At the r2SCAN meta-GGA level, Cd3HgSe2Te2 (P3m1) shows a ΔH_f of -0.55 eV atom⁻¹.

At the MVS level, In2PSb (Pmc21, #26) shows an orientationally averaged effective hole mass (harmonic average) of 0.245 m₀.